Calculated properties

DFT (PBEsol) run on CrMoIr8 (P4/m) finished: single-crystal elastic constant C13 = 238.5 GPa, single-crystal elastic constant C33 = 458.5 GPa, single-crystal elastic constant C44 = 269.4 GPa, largest single-site spin moment (m_max) = 0.775 Bohr magnetons, Poisson's ratio (Voigt–Reuss–Hill average) = 0.241, isotropic aggregate V_P = 5.537 km s⁻¹
DFT (PBEsol) run on CaCu2SiSe4 (I-42m) finished: single-crystal elastic constant C13 = 53.21 GPa, single-crystal elastic constant C33 = 49.17 GPa, single-crystal elastic constant C44 = 10.08 GPa, Poisson's ratio (Voigt–Reuss–Hill average) = 0.420, isotropic aggregate V_P = 3.827 km s⁻¹, transverse elastic wave velocity in the polycrystal = 1.422 km s⁻¹
DFT (LDA) run on Ag1 K1 Te1 (P-6m2, hexagonal) finished: single-crystal elastic constant C13 = 9.83 GPa, single-crystal elastic constant C33 = 34.10 GPa, single-crystal elastic constant C44 = 9.83 GPa, Poisson's ratio (Voigt–Reuss–Hill average) = 0.287, isotropic aggregate V_P = 3.283 km s⁻¹, transverse elastic wave velocity in the polycrystal = 1.796 km s⁻¹
DFT (PBEsol) run on Ga2 Ge1 Zr1 (I4/mmm, tetragonal) finished: single-crystal elastic constant C13 = 59.61 GPa, single-crystal elastic constant C33 = 161.5 GPa, single-crystal elastic constant C44 = 35.37 GPa, Drude plasma energy ħω_p averaged over directions = 5.513 eV, Drude plasma frequency for light polarized in the basal plane = 5.439 eV, unscreened plasma frequency along c = 5.658 eV
DFT (PBEsol) run on La2 P1 Te1 (P4/mmm, tetragonal) finished: single-crystal elastic constant C13 = 17.34 GPa, single-crystal elastic constant C33 = 180.6 GPa, single-crystal elastic constant C44 = 21.22 GPa, Drude plasma energy ħω_p averaged over directions = 4.059 eV, Drude plasma frequency for light polarized in the basal plane = 4.090 eV, unscreened plasma frequency along c = 3.997 eV
DFT (r2SCAN) run on As2 Ni1 Sr1 V1 (I-4m2, tetragonal) finished: single-crystal elastic constant C13 = 50.52 GPa, single-crystal elastic constant C33 = 84.62 GPa, single-crystal elastic constant C44 = 24.58 GPa, largest single-site spin moment (m_max) = 1.554 Bohr magnetons, Poisson's ratio (Voigt–Reuss–Hill average) = 0.302, isotropic aggregate V_P = 4.395 km s⁻¹
DFT (PBEsol) run on Hf2 Rh1 Zr1 (P4/mmm, tetragonal) finished: single-crystal elastic constant C13 = 99.20 GPa, single-crystal elastic constant C33 = 176.6 GPa, single-crystal elastic constant C44 = 74.81 GPa, Poisson's ratio (Voigt–Reuss–Hill average) = 0.320, isotropic aggregate V_P = 4.176 km s⁻¹, transverse elastic wave velocity in the polycrystal = 2.150 km s⁻¹
DFT (PBEsol) run on B1 Co2 In2 La1 (P4/mmm, tetragonal) finished: single-crystal elastic constant C13 = 81.98 GPa, single-crystal elastic constant C33 = 160.4 GPa, single-crystal elastic constant C44 = 82.81 GPa, largest single-site spin moment (m_max) = 0.660 Bohr magnetons, Poisson's ratio (Voigt–Reuss–Hill average) = 0.260, isotropic aggregate V_P = 5.022 km s⁻¹
DFT (PBEsol) run on Al2 Ga2 In1 P5 (I-4m2, tetragonal) finished: single-crystal elastic constant C13 = 61.30 GPa, single-crystal elastic constant C33 = 122.5 GPa, single-crystal elastic constant C44 = 57.27 GPa, Poisson's ratio (Voigt–Reuss–Hill average) = 0.268, theoretical Vickers hardness (H_v, empirical model) = 6.750 GPa, isotropic aggregate V_P = 6.246 km s⁻¹
HISS run on Ag2 Ba1 Se4 Si1 (I-42m, tetragonal) finished: single-crystal elastic constant C13 = 33.63 GPa, single-crystal elastic constant C33 = 46.27 GPa, single-crystal elastic constant C44 = 18.17 GPa, Poisson's ratio (Voigt–Reuss–Hill average) = 0.338, isotropic aggregate V_P = 3.490 km s⁻¹, transverse elastic wave velocity in the polycrystal = 1.725 km s⁻¹
DFT (PBEsol) run on Ag1 Br2 Li4 N1 (R-3m, rhombohedral) finished: single-crystal elastic constant C13 = 28.72 GPa, single-crystal elastic constant C33 = 71.83 GPa, single-crystal elastic constant C44 = 15.91 GPa, Poisson's ratio (Voigt–Reuss–Hill average) = 0.320, isotropic aggregate V_P = 3.983 km s⁻¹, transverse elastic wave velocity in the polycrystal = 2.049 km s⁻¹
DFT (PBEsol) run on HfRhPtIn (I-4m2) finished: single-crystal elastic constant C13 = 168.6 GPa, single-crystal elastic constant C33 = 287.7 GPa, single-crystal elastic constant C44 = 83.21 GPa, Drude plasma energy ħω_p averaged over directions = 2.177 eV, unscreened plasma frequency along c = 2.742 eV, bulk resistivity × MFP, directional mean = 48.67 10⁻¹⁶ Ω m²
DFT (PBEsol) run on ZnSc2Zr (P4/mmm) finished: single-crystal elastic constant C13 = 63.07 GPa, single-crystal elastic constant C33 = 105.3 GPa, single-crystal elastic constant C44 = 61.03 GPa, Drude plasma energy ħω_p averaged over directions = 3.396 eV, Drude plasma frequency for light polarized in the basal plane = 3.594 eV, unscreened plasma frequency along c = 2.960 eV
DFT (PBEsol) run on Co8 Mo1 (I4/mmm, tetragonal) finished: single-crystal elastic constant C13 = 204.8 GPa, single-crystal elastic constant C33 = 350.2 GPa, single-crystal elastic constant C44 = 175.4 GPa, largest single-site spin moment (m_max) = 1.288 Bohr magnetons, Poisson's ratio (Voigt–Reuss–Hill average) = 0.289, isotropic aggregate V_P = 6.506 km s⁻¹
DFT (PBEsol) run on Ge4 Ni1 Pt3 Ti4 (R3m, rhombohedral) finished: single-crystal elastic constant C13 = 107.9 GPa, single-crystal elastic constant C33 = 282.3 GPa, single-crystal elastic constant C44 = 62.96 GPa, Poisson's ratio (Voigt–Reuss–Hill average) = 0.319, isotropic aggregate V_P = 5.218 km s⁻¹, transverse elastic wave velocity in the polycrystal = 2.693 km s⁻¹
rVV10 run on S4 Se4 Ta1 V3 (P3m1, trigonal) finished: single-crystal elastic constant C13 = 14.89 GPa, single-crystal elastic constant C33 = 46.94 GPa, single-crystal elastic constant C44 = 7.79 GPa, largest single-site spin moment (m_max) = 0.926 Bohr magnetons, Poisson's ratio (Voigt–Reuss–Hill average) = 0.291
hybrid DFT (HSE06) run on EuRhGa (P4/nmm) finished: single-crystal elastic constant C13 = 20.95 GPa, single-crystal elastic constant C33 = 47.94 GPa, single-crystal elastic constant C44 = 20.55 GPa, largest single-site spin moment (m_max) = 6.984 Bohr magnetons, Poisson's ratio (Voigt–Reuss–Hill average) = 0.228, isotropic aggregate V_P = 3.276 km s⁻¹
rVV10 run on MnTe2 (P63/mmc) (remark: not the ground state) finished: single-crystal elastic constant C13 = 23.53 GPa, single-crystal elastic constant C33 = 42.14 GPa, single-crystal elastic constant C44 = 11.19 GPa, largest single-site spin moment (m_max) = 3.309 Bohr magnetons, Poisson's ratio (Voigt–Reuss–Hill average) = 0.303 [observed: MnTe2 (pyrite, Pa-3): ordered moment 5 μB (for Mn)]
hybrid DFT (HSE06) run on Ba1 Pd1 Zn2 (R-3m, rhombohedral) finished: single-crystal elastic constant C13 = 21.12 GPa, single-crystal elastic constant C33 = 65.31 GPa, single-crystal elastic constant C44 = 8.38 GPa, Poisson's ratio (Voigt–Reuss–Hill average) = 0.361, isotropic aggregate V_P = 3.249 km s⁻¹, transverse elastic wave velocity in the polycrystal = 1.514 km s⁻¹
DFT (PBEsol) run on Ca1 Sn1 Te2 (R-3m, rhombohedral) finished: single-crystal elastic constant C13 = 33.64 GPa, single-crystal elastic constant C33 = 66.55 GPa, single-crystal elastic constant C44 = 38.33 GPa, Poisson's ratio (Voigt–Reuss–Hill average) = 0.260, isotropic aggregate V_P = 3.737 km s⁻¹, transverse elastic wave velocity in the polycrystal = 2.127 km s⁻¹
DFT (PBEsol) run on Al2 In1 N6 Sc3 (P-3m1, trigonal) finished: single-crystal elastic constant C13 = 101.4 GPa, single-crystal elastic constant C33 = 449.3 GPa, single-crystal elastic constant C44 = 116.8 GPa, Poisson's ratio (Voigt–Reuss–Hill average) = 0.248, isotropic aggregate V_P = 8.800 km s⁻¹, transverse elastic wave velocity in the polycrystal = 5.095 km s⁻¹
DFT (PBEsol) run on Ni8 Ru1 (I4/mmm, tetragonal) finished: single-crystal elastic constant C13 = 190.1 GPa, single-crystal elastic constant C33 = 325.0 GPa, single-crystal elastic constant C44 = 152.2 GPa, largest single-site spin moment (m_max) = 0.976 Bohr magnetons, Poisson's ratio (Voigt–Reuss–Hill average) = 0.299, isotropic aggregate V_P = 6.250 km s⁻¹
DFT (r2SCAN) run on Ba3 S1 Se2 (P-3m1, trigonal) finished: single-crystal elastic constant C13 = 29.27 GPa, single-crystal elastic constant C33 = 63.61 GPa, single-crystal elastic constant C44 = 31.24 GPa, Poisson's ratio (Voigt–Reuss–Hill average) = 0.256, isotropic aggregate V_P = 3.928 km s⁻¹, transverse elastic wave velocity in the polycrystal = 2.251 km s⁻¹
DFT (PBEsol) run on Cu1 Mn1 P2 Sr1 (I-4m2, tetragonal) (remark: not the ground state) finished: single-crystal elastic constant C13 = 46.47 GPa, single-crystal elastic constant C33 = 66.15 GPa, single-crystal elastic constant C44 = 43.05 GPa, largest single-site spin moment (m_max) = 2.613 Bohr magnetons, Poisson's ratio (Voigt–Reuss–Hill average) = 0.244, isotropic aggregate V_P = 4.703 km s⁻¹
DFT (PBEsol) run on Al1 Nb1 Pd2 (P4/mmm, tetragonal) finished: single-crystal elastic constant C13 = 166.7 GPa, single-crystal elastic constant C33 = 259.3 GPa, single-crystal elastic constant C44 = 119.2 GPa, Poisson's ratio (Voigt–Reuss–Hill average) = 0.318, isotropic aggregate V_P = 5.702 km s⁻¹, transverse elastic wave velocity in the polycrystal = 2.945 km s⁻¹
DFT (PBEsol) run on Ir1 Ni1 Ru1 (I4mm, tetragonal) finished: single-crystal elastic constant C13 = 228.9 GPa, single-crystal elastic constant C33 = 395.8 GPa, single-crystal elastic constant C44 = 199.6 GPa, Drude plasma energy ħω_p averaged over directions = 6.845 eV, Drude plasma frequency for light polarized in the basal plane = 7.284 eV, unscreened plasma frequency along c = 5.870 eV
DFT (PBEsol) run on ScInAl2N4 (P-4m2) finished: single-crystal elastic constant C13 = 141.6 GPa, single-crystal elastic constant C33 = 217.7 GPa, single-crystal elastic constant C44 = 88.57 GPa, Poisson's ratio (Voigt–Reuss–Hill average) = 0.323, isotropic aggregate V_P = 7.600 km s⁻¹, transverse elastic wave velocity in the polycrystal = 3.890 km s⁻¹
BEEF-vdW run on Ag1 Al2 Cu1 Se4 (I-42m, tetragonal) finished: single-crystal elastic constant C13 = 44.87 GPa, single-crystal elastic constant C33 = 73.50 GPa, single-crystal elastic constant C44 = 25.90 GPa, Poisson's ratio (Voigt–Reuss–Hill average) = 0.333, isotropic aggregate V_P = 4.221 km s⁻¹, transverse elastic wave velocity in the polycrystal = 2.114 km s⁻¹
AM05 run on Be1 K1 Sb1 (P-6m2, hexagonal) finished: single-crystal elastic constant C13 = 4.82 GPa, single-crystal elastic constant C33 = 45.87 GPa, single-crystal elastic constant C44 = 12.51 GPa, Poisson's ratio (Voigt–Reuss–Hill average) = 0.207, isotropic aggregate V_P = 4.274 km s⁻¹, transverse elastic wave velocity in the polycrystal = 2.598 km s⁻¹
DFT (PBEsol) run on MgLuNS (P4/mmm) finished: single-crystal elastic constant C13 = 41.83 GPa, single-crystal elastic constant C33 = 207.5 GPa, single-crystal elastic constant C44 = 69.18 GPa, Poisson's ratio (Voigt–Reuss–Hill average) = 0.201, isotropic aggregate V_P = 5.971 km s⁻¹, transverse elastic wave velocity in the polycrystal = 3.652 km s⁻¹
DFT (PBEsol) run on Mg3Zn2O5 (R-3m) finished: single-crystal elastic constant C13 = 90.72 GPa, single-crystal elastic constant C33 = 323.8 GPa, single-crystal elastic constant C44 = 75.34 GPa, Poisson's ratio (Voigt–Reuss–Hill average) = 0.271, isotropic aggregate V_P = 7.644 km s⁻¹, transverse elastic wave velocity in the polycrystal = 4.284 km s⁻¹
DFT (PBEsol) run on Li4CaAs2 (R-3m) finished: single-crystal elastic constant C13 = 12.28 GPa, single-crystal elastic constant C33 = 84.05 GPa, single-crystal elastic constant C44 = 29.28 GPa, Poisson's ratio (Voigt–Reuss–Hill average) = 0.164, isotropic aggregate V_P = 5.521 km s⁻¹, transverse elastic wave velocity in the polycrystal = 3.499 km s⁻¹